DFT results

Compound, Method, Interface energy E_int [J/m²]
Ge(110) with a ZrPd3 overlayer, DFT (r2SCAN), 0.85